crystal, system, theory, remark, result
amorphous InGaO_x (In/Ga = 1/2), "Ga atom (bonded to 4 O; 3.42 Å from the defect) at an O vacancy holding two H (charge 0; as two H on metals; the missing O was bonded to 2 In and 1 Ga; nearest metals Ga at 1.9 Å, Ga at 2.7 Å, In at 2.9 Å, Ga at 3.2 Å and In at 3.3 Å)", HSE06 on r2SCAN geometries, such values missed their lab check; a learned potential made the glass, ⁷¹Ga quadrupole coupling C_Q (eQV_zz/h) -13.1 MHz
Ga2O3 (amorphous), "Ga atom (bonded to 4 O; 3.63 Å from the defect) at interstitial H (charge -1; as a hydroxyl; nearest metals Ga at 2.4 Å, Ga at 2.5 Å, Ga at 2.7 Å, Ga at 2.9 Å and Ga at 3.2 Å)", HSE06 on r2SCAN geometries, such values missed their lab check; a learned potential made the glass; metals trap two of the electrons; includes a lasting rearrangement of the glass, ⁷¹Ga quadrupole coupling C_Q (eQV_zz/h) 7.9 MHz
amorphous In-Ga-Zn oxide (In:Ga:Zn = 1:2:1), "Ga atom (neighbours O at 1.85, 1.86 and 1.87 Å; H at 1.56 Å; nearest metal In at 3.12 Å; 1.56 Å from the defect) at interstitial H (charge -1; as H on metal; nearest metals Ga at 1.6 Å, Zn at 2.6 Å, Ga at 2.8 Å, Zn at 2.9 Å and In at 3.0 Å)", HSE06 on r2SCAN geometries, such values missed their lab check; a learned potential made the glass; usually not the lowest form at this charge; includes a lasting rearrangement of the glass, ⁷¹Ga quadrupole coupling C_Q (eQV_zz/h) -15.5 MHz; quadrupole asymmetry parameter η 0.74
amorphous In-Ga-Zn-O (In:Ga:Zn = 1:4:1), "Ga atom (bonded to 4 O; 3.98 Å from the defect) at an O vacancy holding one H (charge +1; as H on metal; the missing O was bonded to 1 In and 2 Ga; nearest metals Ga at 2.0 Å, In at 2.1 Å, Ga at 2.2 Å, Ga at 3.1 Å and In at 3.6 Å)", HSE06 on r2SCAN geometries, such values missed their lab check; a learned potential made the glass, ⁷¹Ga quadrupole coupling C_Q (eQV_zz/h) -10.0 MHz
amorphous GaZnO_x (Ga/Zn = 1/1), "Ga atom (bonded to 4 O; 2.96 Å from the defect) at an O vacancy holding one H (charge +1; as H on metal; the missing O was bonded to 1 Ga and 3 Zn; nearest metals Zn at 2.0 Å, Zn at 2.0 Å, Ga at 2.1 Å, Zn at 2.1 Å and Ga at 3.2 Å)", LAK on r2SCAN geometries, "such values missed their lab check; a learned potential made the glass; the sign means little, as η is near 1", ⁷¹Ga quadrupole coupling C_Q (eQV_zz/h) 4.9 MHz
amorphous InGaO_x (In/Ga = 1/5), "Ga atom (bonded to 5 O; to 4 O without the defect; 3.76 Å from the defect) at an O vacancy with two H 4.0 and 5.8 Å away (charge +2; as one H on metal and a hydroxyl; the missing O was bonded to 3 Ga; the metals nearest to the vacant site are Ga at 2.1 Å, Ga at 2.2 Å, Ga at 2.6 Å, Ga at 2.8 Å and Ga at 3.0 Å)", HSE06 on r2SCAN geometries, such values missed their lab check; a learned potential made the glass; includes a lasting rearrangement of the glass, ⁷¹Ga quadrupole coupling C_Q (eQV_zz/h) 16.6 MHz
amorphous In-Ga-Zn-O (In:Ga:Zn = 3:2:1), "Ga atom (bonded to 4 O; to 5 O without the defect; 2.38 Å from the defect) at an O vacancy with two H 2.1 and 4.1 Å away (charge +2; as one H on metal and a hydroxyl; the missing O was bonded to 1 In and 2 Ga; the metals nearest to the vacant site are Ga at 2.4 Å, In at 2.5 Å, Ga at 2.6 Å, In at 3.2 Å and In at 3.3 Å)", DFT (r2SCAN), such values missed their lab check; a learned potential made the glass, ⁷¹Ga quadrupole coupling C_Q (eQV_zz/h) 20.9 MHz; quadrupole asymmetry parameter η 0.73
amorphous GaZnO_x (Ga/Zn = 2/1), "Ga atom (neighbours O at 1.83, 1.84, 1.88 and 1.92 Å; nearest metal Ga at 3.09 Å; 2.63 Å from the defect) at an O vacancy (charge +2; the missing O was bonded to 2 Ga and 1 Zn; nearest metals Ga at 2.3 Å, Ga at 2.5 Å, Ga at 2.6 Å, Zn at 3.1 Å and Ga at 3.4 Å)", LAK on r2SCAN geometries, such values missed their lab check; a learned potential made the glass, ⁷¹Ga quadrupole coupling C_Q (eQV_zz/h) -18.7 MHz; quadrupole asymmetry parameter η 0.26
amorphous InGaO_x (In/Ga = 2/1), "Ga atom (bonded to 5 O at 1.88 to 2.06 Å), pristine, quenched model 8", r2SCAN with semicore states, such values missed their lab check; a learned potential made the glass, ⁷¹Ga quadrupole coupling C_Q (eQV_zz/h) -19.8 MHz
amorphous In-Ga-Zn oxide (In:Ga:Zn = 2:1:3), "Ga atom (bonded to 4 O at 1.82 to 1.89 Å), defect-free, quenched sample 6", LAK on r2SCAN geometries, such values missed their lab check; a learned potential made the glass, ⁷¹Ga quadrupole coupling C_Q (eQV_zz/h) 14.7 MHz
amorphous GaZnO_x (Ga/Zn = 5/1), "Ga atom (bonded to 5 O; 3.99 Å from the defect) at an O vacancy holding two H (charge 0; as two H on metals; the missing O was bonded to 2 Ga and 1 Zn; nearest metals Ga at 1.7 Å, Ga at 1.9 Å, Zn at 2.0 Å, Ga at 3.0 Å and Ga at 3.2 Å)", LAK on r2SCAN geometries, "such values missed their lab check; a learned potential made the glass; the sign means little, as η is near 1", ⁷¹Ga quadrupole coupling C_Q (eQV_zz/h) 16.2 MHz
InGaZnO4 (amorphous), "Ga atom (with a share of the trapped electrons; neighbours O at 1.85, 1.88 and 1.95 Å; nearest metal Zn at 2.50 Å; 1.69 Å from the defect) at an O vacancy with one H 2.2 Å away (charge -1; as H on metal; the missing O was bonded to 1 Ga and 2 Zn; the metals nearest to the vacant site are Zn at 1.6 Å, Ga at 1.7 Å, Zn at 1.7 Å, Zn at 2.7 Å and Zn at 3.3 Å)", HSE06 on r2SCAN geometries, "such values missed their lab check; a learned potential made the glass; it may ionize in a larger cell; metals trap two of the electrons, and in HSE06 such forms are almost never as stable as charge +1", ⁷¹Ga quadrupole coupling C_Q (eQV_zz/h) -22.1 MHz; quadrupole asymmetry parameter η 0.60
amorphous In-Ga-Zn-O (In:Ga:Zn = 2:3:1), "Ga atom (bonded to 4 O; to 5 O without the defect; 3.90 Å from the defect) at an O vacancy holding one H (charge +1; as H on metal; the missing O was bonded to 1 In, 1 Ga and 2 Zn; nearest metals Zn at 1.9 Å, Zn at 2.0 Å, Ga at 2.1 Å, In at 2.4 Å and In at 3.3 Å)", DFT (r2SCAN), such values missed their lab check; a learned potential made the glass, ⁷¹Ga quadrupole coupling C_Q (eQV_zz/h) -5.5 MHz; quadrupole asymmetry parameter η 0.69
amorphous In-Ga-Zn-O (In:Ga:Zn = 1:3:2), "Ga atom (bonded to 4 O; 3.64 Å from the defect) at an O vacancy (charge 0; the missing O was bonded to 2 In, 1 Ga and 1 Zn; nearest metals In at 1.8 Å, Zn at 1.9 Å, In at 2.3 Å, Zn at 3.2 Å and Ga at 3.2 Å)", DFT (r2SCAN), such values missed their lab check; a learned potential made the glass; includes a lasting rearrangement of the glass, ⁷¹Ga quadrupole coupling C_Q (eQV_zz/h) -10.9 MHz; quadrupole asymmetry parameter η 0.59
amorphous In-Ga-Zn-O (In:Ga:Zn = 1:1:2), "Ga atom (bonded to 4 O; 2.29 Å from the defect) at interstitial H (charge -1; as a hydroxyl; nearest metals Ga at 2.3 Å, Zn at 2.5 Å, Ga at 2.5 Å, Ga at 2.8 Å and Zn at 3.0 Å)", LAK on r2SCAN geometries, "such values missed their lab check; a learned potential made the glass; metals trap two of the electrons, and in HSE06 such forms are almost never as stable as charge +1; includes a lasting rearrangement of the glass", ⁷¹Ga quadrupole coupling C_Q (eQV_zz/h) 11.9 MHz
amorphous GaZnO_x (Ga/Zn = 1/5), "Ga atom (bonded to 4 O; 2.43 Å from the defect) at interstitial H (charge -1; as a hydroxyl; nearest metals Ga at 2.4 Å, Zn at 2.6 Å, Zn at 2.7 Å, Zn at 2.8 Å and Zn at 2.8 Å)", LAK on r2SCAN geometries, "such values missed their lab check; a learned potential made the glass; metals trap two of the electrons, and in HSE06 such forms are almost never as stable as charge +1; includes a lasting rearrangement of the glass", ⁷¹Ga quadrupole coupling C_Q (eQV_zz/h) -21.7 MHz